{"formula": "H2S on AlN(0001), top Al atoms three-quarters NH2-terminated and one-quarter NH3-terminated", "case": "non-dissociative adsorption, θ = 1.00 nm⁻²", "xc": "rev-vdW-DF2//r2SCAN+rVV10", "remark": "not checked against measurements; the slab has an unscreened polarization field", "adsorption energy (negative if bound) [eV]": -0.24}
{"formula": "CH3CH(CH3)OH adsorbed on Cu(111)", "xc": "RPBE//rev-vdW-DF2", "remark": "the same calculation in rev-vdW-DF2 missed its lab check", "adsorption energy (negative if bound) [eV]": 0.18, "formation energy (against CH4(g), H2O(g) and H2(g)) [eV]": 2.77}